First-principles data

AM05 predicts that a substitutional Bi impurity at the Sb site in orthorhombic BaInSb (Pnma, no. 62) (1/8 substitution) (remark: doubtful: it includes the strain energy of another functional's geometry) has a substitution energy E_sub of 0.27 eV.
HISS gives a (0001)-oriented rhombohedral Cu2Sn3 surface (R-3c, no. 167) (slab thickness = 5.2 Å) a DOS near EF (about ±0.2 eV) of 0.322 states/eV per atom.
BEEF-vdW gives a (001) thin film of NaSbS2 (~11 Å thick, outermost Na replaced by Tl) a computed bandgap energy of 0.43 eV.
HSE06 gives rhombohedral Ge4C (R-3m, no. 166) a DOS near EF (about ±0.4 eV) of 0.060 states/eV per atom.
EAM (force field) predicts that monoclinic Fe3Co6Ni2Pd4 (Cm, no. 8) has a bulk modulus K of 160 GPa.
HSE06 predicts that monoclinic CdHgTeS (Cc, no. 9) has a crystallographic density Dx of 6.489 g/cc, a mean NN distance of 2.633 Å, a mean interatomic distance between sulfur and its 4 nearest neighbouring atoms of 2.583 Å and a mean interatomic distance between tellurium and its 4 nearest neighbouring atoms of 2.825 Å.
r2SCAN gives a (10-10)-oriented hexagonal Ca2RuGa3 surface (P63/mmc, no. 194) (slab thickness = 4.7 Å) a surface formation energy of 0.88 J/m2.
HSE06+D3(BJ) predicts that an atomically thin sheet of rhombohedral HfTeHI (R3m, no. 160) (1L) has an electron effective mass m* of 1.00 m_0.
r2SCAN predicts that a neutral Zr-on-Ti antisite in trigonal Zr2TiS6 (P-3m1, no. 164) (36-atom supercell, referenced to the pure elements) (remark: doubtful: it includes the strain energy of another functional's geometry) has a defect formation energy of -1.04 eV.
PBEsol gives a substitutional Hg impurity at the In site in rhombohedral ordered In0.5Ga0.5P (R-3m, no. 166) (1/8 substitution) a substitution energy E_sub of 0.51 eV.
PBEsol gives the (11-20) surface of CoPtNi5 (R3m) (6.4 Å film) a total magnetic moment per atom of 0.83 μ_B/atom.
HSE06 predicts that PdAgO3 (Cmmm) has a DOS near EF (about ±0.4 eV) of 0.290 states/eV per atom.
DD-r2SCANH gives a neutral Cd vacancy (next to 2 Se and 2 Te) in Mg2Cd2SeTe3 (Pmm2) (32-atom cell) a computed maximum bandgap in the neighbourhood of the Fermi energy of 2.378 eV, a computed energy gap between occupied and unoccupied states of 2.378 eV, a total magnetic moment per cell of 0.000 μB and a maximum atom-resolved spin moment of 0.000 μB.
HSE06 predicts that a (11-20)-oriented trigonal MgLaNi2P2 surface (P-3m1, no. 164) (slab thickness = 7.9 Å) has a work function of 3.63 eV.
r2SCAN predicts that trigonal Rh2Al2Ge (P-3m1, no. 164) has a DOS near EF (about ±0.4 eV) of 0.388 states/eV per atom.
LDA gives a (10-10)-oriented rhombohedral BaPt3 surface (R-3m, no. 166) (slab thickness = 7.9 Å) a work function of 3.74 eV.